| Formula | Space group | System | Theory | Remark | Relaxation volume for q = -3, EF at the VBM [Å3] | Relaxation volume ΔV_rel of the -3 charge state, Fermi energy at the conduction band edge [Å3] | Biaxial strain coefficient of the formation energy ((001) plane, tensile strain positive) in charge state -3, Fermi energy at the valence-band maximum [meV/%] | dE_f/dε (uniaxial stress ∥ [100], tensile ε > 0, q = -3, EF = E_VBM) [meV/%] |
|---|---|---|---|---|---|---|---|---|
| alpha-aluminum(III) oxide | R3̄c, no. 167 | vacancy on the Al sublattice, ground-state configuration in each charge state | r²SCAN | not checked against measurements | 6.2 | -17.7 | -335 | -118 |